DFT results

formula; system; method; remark; ΔE_seg from a bulk Mo interstitial site (negative = attractive) [eV]
O at the Σ9 (221)[1-10] symmetric tilt grain boundary in bcc Mo; substituting for Mo 2.1 Å from the boundary plane, one solute atom per 0.89 nm²; DFT-r2SCAN; this method missed its lab check; -2.25